Calculated properties

## C11H17NO6 (P21)
r²SCAN+rVV10 results
mean Bader charge (C): 0.65 e
mean Bader charge (H): 0.06 e
mean Bader charge (O): -1.16 e
mean Bader charge (N): -1.21 e

## Ca2LaAgTe4 (P2/m)
r²SCAN+rVV10 results
energy above hull: 94 meV/atom
cohesive energy: 4.22 eV/atom
density: 5.46 g/cm³
formation energy with spin-orbit coupling: -1.477 eV/atom

## lithium vanadium oxyfluoride (C2/m)
r²SCAN+U results
mean Bader charge (Li): 0.91 e
mean Bader charge (V): 1.89 e
mean Bader charge (O): -1.39 e
mean Bader charge (F): -0.92 e

## Cu3Zn2Al8 (Cmmm)
r2SCAN results
unscreened plasma energy of free electrons: 5.62 eV
least unscreened plasma energy over polarisations: 5.48 eV
lowest plasmon: 15.38 eV
sunlight absorbed by an opaque piece: 32 %
daylight through a 10 nm film: 8 %
width of hyperbolic range: 0.00 eV